According to r2SCAN+rVV10 with HSE06 band edges, orthorhombic La2TiO5(001)/tetragonal Ga2AsP(100) [zincblende (110)] has a VBO (film relative to the substrate) of -2.96 eV and a CBO (film relative to the substrate) of 0.370 eV.